Simulation summary

According to r2SCAN+rVV10, the ligand transfer F* + Si(CH3)4 → CH3* + SiF(CH3)3, which hands CH3 to a top Hf atom (originally bonded to 6 F) on amorphous HfOF2 (1.39 nm² cell) (remark: one site of one small amorphous model) has an interatomic C-Hf distance in the activated complex (bond made by the reaction) of 2.30 Å, an interatomic Si-F distance in the activated complex (bond made by the reaction) of 1.97 Å, a silicon-carbon distance in the transition-state geometry, for the bond that breaks of 2.44 Å, a fluorine-hafnium distance in the transition-state geometry, for the bond that breaks of 2.05 Å and a lower-bound estimate of the imaginary harmonic frequency at the transition state of 221 cm⁻¹.